Task: estimate the PET-OMat-S (machine-learned potential) result for Ni2InSb (Immm) (external pressure of 6 GPa) (remark: without LO-TO splitting).
Answer: top zone-centre optical mode 160 cm⁻¹

Task: estimate the CHGNet 0.3.0+D3(BJ) (machine-learned potential) result for Al2SeS (P-6m2) (biaxial ε∥ = +2.4%, (0001) plane).
Answer: strain energy 6.522 meV/atom and direction-averaged in-plane stress σip (positive for tension) 2.155 GPa

Task: estimate the PBE result for SrCaRu2O6 (P4/mmm).
Answer: spin polarisation near the Fermi level 4.45 %

Task: estimate the PBE+D3 result for K5AgSe3 (P-62m).
Answer: calculated Eg 1.08 eV

Q: What does PBE give for Cd3HgTe4 (Pm) (uniaxial [010] strain of +1.5%)?
A: The a-axis length is 7.634 angstrom, the length of lattice vector b is 4.744 angstrom, the cell length c is 8.017 angstrom, the density ρ is 5.995 g cm⁻³, the average nearest-neighbour interatomic distance is 2.858 angstrom and the shortest center-to-vertex distance in the Cd coordination polyhedron is 2.853 angstrom.

Q: What does LDA give for Ge4S2SeTe (Pm) (biaxial ε∥ = +1%, (001) plane) (remark: doubtful)?
A: The strain energy is 1.495 meV/atom.

Task: estimate the PBE result for HgPbSTe (R3m).
Answer: formation energy from the elements -0.21 eV/atom

Task: estimate the B3LYP result for tetragonal BaTiO3 (P4mm).
Answer: calculated Eg 3.52 eV
Experiment gives it a band gap of 3.23 eV.